Compound, Symmetry, Case, Method, Remark, Thermal expansion coefficient across the c axis at 300 K [10⁻⁶/K], Thermal expansion coefficient along the c axis at 300 K [10⁻⁶/K], lab value
Te, P3121, at 2 GPa, r2SCAN meta-GGA, doubtful: two programs disagree under PBEsol, 20.71, 1.039, "Te (A8, P3121) at ambient pressure: linear thermal expansion coefficient -1.6 10⁻⁶/K (along c); Te (P3121) at ambient pressure: linear thermal expansion coefficient 27 10⁻⁶/K (in the basal plane, 293 to 333 K)"